{"formula": "cubic diamond (C)", "case": "sulfur-vacancy complex, net spin 0 μB at charge 0 and 1 μB at charge -1", "xc": "DFT-r2SCAN", "remark": "such values missed their lab check", "emission linewidth at 0 K for electron capture by the 0 charge state [eV]": 0.31, "luminescence band width at 0 K for capture of a hole by the defect with charge -1 [eV]": 0.31}
{"formula": "product complex of the gas-phase ligand exchange Co(Me-amd)2 + Al(CH3)3 → Co(Me-amd)(CH3) + Al(Me-amd)(CH3)2", "case": "quartet; Me-amd: N,N'-dimethylacetamidinate", "xc": "r2SCAN-D4//ωB97X-D3(BJ)", "remark": "not checked against measurements", "enthalpy minus the summed enthalpies of the isolated reactants, all at 298 K [kJ/mol]": -171.4}
{"formula": "low-cristobalite SiO2 (101) facet terminated by single silanols at 4.9/nm²", "case": "Co atom (in C8H17CoN2; bonded to 2 N, and to 2 O of the surface) of the adsorbed product of the step O-H* + Co(iPr-amd)2 → O-Co(iPr-amd)* + HiPr-amd (iPr-amd = N,N'-diisopropylacetamidinato), coverage 0.61 per nm²", "xc": "HSE06 ΔSCF on r2SCAN+rVV10 geometries", "remark": "its lab check passed, but had no case like this; its calibration, in a metal, may not carry over; the product may have lower forms; less sure, as electrons probably drifted into a level that the hole pulls down; about the mean of a spin-split line; functionals disagree widely; less sure for a transition metal in a compound", "Co 2p3/2 core-level binding energy (CLBE, from the surface's pre-adsorption vacuum level, aligned to one measured peak) [eV]": 786.77}
{"formula": "ordered Hf0.5Zr0.5O2", "sg": "Pc", "case": "pair made of a tungsten atom occupying a hafnium lattice site and a fluorine atom occupying an oxygen lattice site, polar orthorhombic phase, Hf and Zr in alternate (001) planes, charge -1, spin 1, on the O site with 2 Hf and 1 Zr at a mean 2.11 Å, about C1 symmetry, nucleus: Zr with 7 O at 2.04 to 2.28 Å, 3.39 Å from the atom with the most spin", "xc": "DFT-HSE06", "remark": "hardly checked against measurements for such a metal; the isotropic part lacks core polarization", "axial hyperfine parameter b of ⁹¹Zr (defined by A∥ = a + 2b) [MHz]": 0.49}